Formula & Space group & Case & Method & Calculated minimum vertical band gap [eV] \\
\hline
Cd4S3Se & Pmm2 & - & DFT (r2SCAN) & 1.330 \\
BiSSbTe₂ & - & sheet, +3% biaxial strain in its plane & DFT (PBE) & 1.010 \\